DFT results

Compound; Symmetry; Case; Functional; Remark; Result; observed
Ag; -; -; r²SCAN; -; "D(E) averaged from about 0.2 eV below to about 0.2 eV above E_F 0.257 states/eV per atom; avg. Fermi velocity v_F 14.74 10⁵ m/s; G_H 29.47 GPa; Young's modulus (Voigt–Reuss–Hill average) 80.77 GPa; elastic tensor component C11 124.6 GPa; elastic tensor component C12 93.47 GPa"; shear modulus 30 GPa (fcc), Young's modulus 79 GPa (polycrystal, 291 K, worked, static or longitudinal vibrations), C11 119 GPa (single crystal), C12 93.4 GPa (fcc, 298 K)
Ti2NbHfSi4; Pmmm; -; PBE; doubtful: the average over energy may be far from the value at the Fermi level itself, and can even change the other way; D(E) averaged from about 0.2 eV below to about 0.2 eV above E_F 0.584 states/eV per atom; -
SnC; P63/mmc; -; rVV10; -; D(E) averaged from about 0.2 eV below to about 0.2 eV above E_F 0.015 states/eV per atom; -
Ta2ZrN3; P-62m; -; r²SCAN; -; D(E) averaged from about 0.2 eV below to about 0.2 eV above E_F 0.232 states/eV per atom; -
ordered PtGe0.5Si0.5; Pmn21; -0.75% (010) biaxial strain; AM05; doubtful: the k-mesh, or the interpolation on it, may be too coarse; D(E) averaged from about 0.2 eV below to about 0.2 eV above E_F 0.242 states/eV per atom; -
Ti2CTe2; I4/mmm; -; rev-vdW-DF2; -; D(E) averaged from about 0.2 eV below to about 0.2 eV above E_F 0.793 states/eV per atom; -
NiCoB2; P21/m; -1% uniaxial strain parallel to [100]; vdW-DF; -; D(E) averaged from about 0.2 eV below to about 0.2 eV above E_F 0.486 states/eV per atom; -
HfTaSi2; Cmmm; -; PBE; doubtful; D(E) averaged from about 0.2 eV below to about 0.2 eV above E_F 0.492 states/eV per atom; -